Computed values

## C1 Ga2 Y4 [I4/mmm, no. 139]
vdW-DF-cx results
E_f: -0.5 eV atom⁻¹

## Hf3 S8 Zr1 [R-3m, no. 166], +1.2% uniaxial strain along [1-100]
optB88-vdW results
harmonic average of the effective mass of holes over crystal directions: 0.354 m₀